Simulation summary

Calculations on Ni substituting for Co (site 3 of 3) in Mn2Fe9Co5 (P4/mmm) (1 in 10) with DFT-PBEsol yield a substitution energy of 0.31 eV.

With DFT-r2SCAN, we obtain for substitutional Sb on the Si site (site 3 of 5) in orthorhombic CoNi₃Si₇V (Amm2) (1 out of 14) a density of states within about 0.4 eV of the Fermi level of 0.405 states/eV per atom.

Calculations on trigonal Li₂Se₂Sr (11-20) (P-3m1) (slab thickness = 6.4 Å) with DFT-PBEsol yield an electron affinity of 2.37 eV.

Calculations on orthorhombic CRb (010) (Pnma) (slab thickness = 4.7 Å) with HISS+SOC yield an ionization energy of 3.97 eV.

With DFT-PBEsol, we obtain for a 2D form of AlCl₆Co an ionization energy of 6.78 eV.

Calculations on tetragonal AuBr₄Cs₅ (110) (I4/mmm) (slab thickness = 14.4 Å) with DFT-HSE06 yield a calculated smallest direct gap of 3.518 eV.

Calculations on rhombohedral Ge₄Pd₂Pt (11-20) (R-3m) (slab thickness = 9.8 Å) with optB88-vdW yield a work function of 4.54 eV.

With DFT-PBEsol, we obtain for tetragonal Ag₃AuSc₂ (P4mm) a volume of 18.0 Å³/atom.